At the r2SCAN+rVV10 level, the etch step (*O)3SiF + H2O(g) → (*O)2SiF(OH) + *OH (H2O breaking the Si-O back bond; once the site has reacted with 1 HF) on bare α-quartz SiO2(0001) closed by siloxane bridges (A_cell = 1.44 nm²) shows a Si-O distance at the transition state (a bond that the reaction forms) of 1.77 Å, a O-H distance at the transition state (a bond that the reaction forms) of 1.27 Å, an oxygen–hydrogen separation in the transition state for the bond that breaks of 1.16 Å, a silicon–oxygen separation in the transition state for the bond that breaks of 1.92 Å and a TS imaginary frequency (lower bound) of 951 cm-1.